First-principles data

Within HSE12s, a neutral vacancy on the Y sublattice (VY) (site 3 of 3) in intermetallic SrY3Zn4 (space group P4/mmm) (calculated in a cell of 32 atoms) is found to have a density of states within about 0.4 eV of the Fermi level of 0.574 states/eV per atom.

Within HSE06, the (11-20) surface of Ga5N2P2Sb (space group R3m) (3.6 Å film) is found to have a theoretical band gap of 2.58 eV.

Within PBEsol, ordered LiAl0.5Ga0.5Te1.25Se0.75 (space group P1) is found to have a volume of 26.9 Å³/atom.

The (100) surface of WPtCu (space group P4/nmm) (5.5 Å film) was studied in LDA, where its density of states within about 0.2 eV of the Fermi level equals 0.659 states/eV per atom.